Calculated properties

| formula | system | functional | remark | solute-induced change in the work of separation per solute atom in the Rice-Wang model, lowest-energy site on either fracture surface (negative = embrittling) [eV] |
|---|---|---|---|---|
| Ag at the Σ3 (111)[1-10] symmetric tilt grain boundary in fcc Cu | one solute atom per 0.66 nm² | GGA-PBEsol | only its sign in r2SCAN was checked against measurements | -0.54 |